DFT results

## Fe2TcGa in I4/mmm
r2SCAN meta-GGA results
density: 8.95 g/cm³
energy above competing phases: 169 meV/atom
cohesive energy: 4.59 eV/atom
states at Fermi level: 0.78 per eV per atom

## NaOsO3 in Pnma
r2SCAN meta-GGA results
density: 8.04 g/cm³
energy above competing phases: 5 meV/atom
cohesive energy: 4.96 eV/atom

## rubidium dysprosium silver telluride (RbDy2Ag3Te5) in Cmcm
r2SCAN+rVV10 results
density: 6.90 g/cm³
energy above competing phases: -16 meV/atom

## BaAgTeF in P4/nmm
r2SCAN meta-GGA results
density: 6.48 g/cm³
energy above competing phases: -46 meV/atom
cohesive energy: 4.21 eV/atom

## V5Pt in C2/m
r2SCAN meta-GGA results
density: 9.21 g/cm³
energy above competing phases: 49 meV/atom
states at Fermi level: 0.65 per eV per atom

## InSbTe3 in R3m
r2SCAN+rVV10 results
density: 6.40 g/cm³
energy above competing phases: 15 meV/atom
cohesive energy: 2.85 eV/atom

## AgZn2BO4 in I-42m
r2SCAN meta-GGA results
density: 6.27 g/cm³
energy above competing phases: 45 meV/atom
cohesive energy: 4.56 eV/atom

## RbIn4 in I4/mmm
r2SCAN meta-GGA results
density: 5.82 g/cm³
energy above competing phases: -30 meV/atom
cohesive energy: 2.31 eV/atom
states at Fermi level: 0.30 per eV per atom